First-principles data

At the rev-vdW-DF2//r2SCAN+rVV10 level, fluorinated bixbyite In2O3(111), with 3.4 bridging F per nm², after replacing 1.7 O per nm² by 2 F each (1.78 nm² cell) shows a shift of the vacuum level from the unmodified surface (against the potential deep in the slab) of 0.21 eV.

According to RPBE//r2SCAN+rVV10, rearranged OH-terminated amorphous Al$_2$O$_3$ after adsorption of 0.9 HF/nm² (surface unit cell of 1.11 nm²) (remark: a rebuilt layer, which a real surface needn't reach; one patch of a glass that a learned potential made) has a shift of the vacuum level from the unmodified surface (against the potential deep in the slab) of 0.08 eV.

At the HSE06//r2SCAN+rVV10 level, Si$_{0.5}$Ge$_{0.5}$(100)-(2×1), with one H on each dimer atom, after replacing 1.6 H per nm² by F (surface unit cell of 1.23 nm²) (remark: one random arrangement of the alloy; r2SCAN+rVV10 missed its lab check on level shifts) shows a shift of the vacuum level from the unmodified surface (against the potential deep in the slab) of 0.38 eV.

At the RPBE//r2SCAN+rVV10 level, HCl-exposed a-HfO$_2$ (initially 6.7 OH/nm²), HCl uptake 1.7 nm⁻² (surface unit cell of 1.20 nm²) (remark: one patch of a glass that a learned potential made) shows a shift of the vacuum level from the unmodified surface (against the potential deep in the slab) of 0.51 eV.

At the RPBE//r2SCAN+rVV10 level, rearranged OH-terminated amorphous InGaZnO$_4$ after adsorption of 0.9 HCl/nm² (surface unit cell of 1.16 nm²) (remark: a rebuilt layer, which a real surface needn't reach; one patch of a glass that a learned potential made) shows a shift of the vacuum level from the unmodified surface (against the potential deep in the slab) of 0.46 eV.

According to RPBE//r2SCAN+rVV10, hydroxylated α-quartz SiO$_2$(0001) (9.7 geminal silanols per nm²) with 3.5 OH per nm² exchanged for F (surface unit cell of 1.44 nm²) has a shift of the vacuum level from the unmodified surface (against the potential deep in the slab) of 0.19 eV.

At the HSE06//r2SCAN+rVV10 level, Si(100)-(2×1), with one H on each dimer atom, after adsorbing 5.1 HF per nm² (1.18 nm² cell) (remark: a rebuilt layer, which a real surface needn't reach; r2SCAN+rVV10 missed its lab check on level shifts) shows a shift of the vacuum level from the unmodified surface (against the potential deep in the slab) of 0.51 eV.

At the RPBE//r2SCAN+rVV10 level, AlN(10-10), with one OH on each top Al and one H on each top N, after replacing 4.3 OH per nm² by F (surface unit cell of 0.93 nm²) (remark: the starting surface has a lower form) shows a shift of the vacuum level from the unmodified surface (against the potential deep in the slab) of 0.96 eV.

At the RPBE//r2SCAN+rVV10 level, GaN(0001) with 75% of the surface Ga atoms terminated by OH and 25% by H$_2$O, after replacement of 8.6 OH/nm² with F (surface unit cell of 1.05 nm²) (remark: the polar slab has an unscreened field; the starting surface has a lower form) shows a shift of the vacuum level from the unmodified surface (against the potential deep in the slab) of 1.66 eV.

At the r2SCAN+rVV10 level, a rearranged form of bare β-Si3N4(0001), after replacing 2 N by 3 O at 2.7 places per nm² (surface unit cell of 1.50 nm²) (remark: a rebuilt layer, which a real surface needn't reach) shows a shift of the vacuum level from the unmodified surface (against the potential deep in the slab) of 0.21 eV.

According to rev-vdW-DF2//r2SCAN+rVV10, the HCl/wz-ZnO(10$\bar{1}$0) adsorption system (8.9 molecules nm⁻², initially bare surface) (surface unit cell of 1.34 nm²) (remark: a rebuilt layer, which a real surface needn't reach) has a shift of the vacuum level from the unmodified surface (against the potential deep in the slab) of 1.28 eV.

At the HSE06//r2SCAN+rVV10 level, an originally bare m-ZrO$_2$($\bar{1}$11) slab with 5.3 S atoms/nm² substituted on O sites (surface unit cell of 1.33 nm²) shows a shift of the vacuum level from the unmodified surface (against the potential deep in the slab) of 1.41 eV.